GeSi2 (No. 44), (010) slab, H-terminated 17.7 Å slab / HSE06@PBE / valence band maximum below the vacuum level: 4.85 eV
W2MoS3Se3, I atom occupying a Se lattice site (site 3 of 3) in a sheet, 16.7% I substitution / DFT (r2SCAN) (remark: doubtful) / valence band maximum below the vacuum level: 3.83 eV
Ga2Se3, (010) film, about 12 Å thick, with Te for the outermost Se / PBE0@PBE / valence band maximum below the vacuum level: 6.17 eV
Sb2Se2Te (No. 166), 2D form, 1-layer slab / PBE+D4 / valence band maximum below the vacuum level: 5.41 eV
SiO2 (No. 33), (100) slab, film thickness 10.2 Å / DFT (PBEsol) / valence band maximum below the vacuum level: 6.91 eV; vs experiment: SiO2 (amorphous): ionisation energy = 9.4 eV
ZnWO4, (001) film, about 7 Å thick, with S for the outermost O / hybrid DFT (HSE06) / valence band maximum below the vacuum level: 7.51 eV
diamond cubic Si (Fd-3m), (110) surface, 15.5 Å film, hydrogen-capped / DFT (r2SCAN) / valence band maximum below the vacuum level: 4.81 eV
GeSi3 (No. 156), (11-20) slab, H-terminated 15.6 Å slab / DFT (r2SCAN) / valence band maximum below the vacuum level: 4.54 eV
BN, neutral N vacancy defect in a sheet, with +1.6% equibiaxial in-plane strain applied to a 32-atom cell / DFT (PBEsol) / valence band maximum below the vacuum level: 3.12 eV
BiSb3Se6, 2D form / rev-vdW-DF2 / valence band maximum below the vacuum level: 5.75 eV
PbFCl-type ZrOS, (100) slab, film thickness 9.0 Å / DFT (PBE) / valence band maximum below the vacuum level: 5.94 eV
Sb4Se3Te3 (No. 10), 2D form, 1-layer slab / r2SCAN+rVV10 / valence band maximum below the vacuum level: 5.15 eV
wolframite-type MgWO4 (No. 13), (010) slab, film thickness 5.8 Å / hybrid DFT (HSE06) / valence band maximum below the vacuum level: 8.30 eV
WSTe (No. 160), 2D form, 2L / DFT-LDA (remark: doubtful) / valence band maximum below the vacuum level: 5.95 eV
BiSbSeTe2 (No. 12), 2D form, 2L / hybrid DFT (HSE06) / valence band maximum below the vacuum level: 5.11 eV
2H-PbI2 (P-3m1), sheet, 2 layers / DFT-LDA / valence band maximum below the vacuum level: 6.32 eV
Hf3Se5S (No. 157), 2D form, 1-layer slab / rev-vdW-DF2 / valence band maximum below the vacuum level: 5.85 eV
ilmenite NaBiO3, (11-20) slab, film thickness 5.6 Å / DFT (r2SCAN) / valence band maximum below the vacuum level: 6.90 eV
zinc-blende InP (No. 216), (110) slab, film thickness 12.5 Å / DFT (PBEsol) / valence band maximum below the vacuum level: 5.19 eV; vs experiment: ionisation energy = 5.68 eV (single crystal, (110) face, photoelectric threshold)
Sn3S5Se, sheet / HSE06@PBE (remark: doubtful) / valence band maximum below the vacuum level: 7.31 eV
Al2SSe, 2D form / DFT (PBEsol) / valence band maximum below the vacuum level: 6.06 eV
CdGeSe2 (R3m), sheet, 1 layer / DFT (r2SCAN) (remark: doubtful) / valence band maximum below the vacuum level: 6.12 eV
InTe (No. 194), 2D form, 2L / DFT-LDA / valence band maximum below the vacuum level: 4.93 eV
Cd2AsI (No. 156), 2D form, 1-layer slab / r2SCAN+D3(BJ) (remark: doubtful) / valence band maximum below the vacuum level: 4.35 eV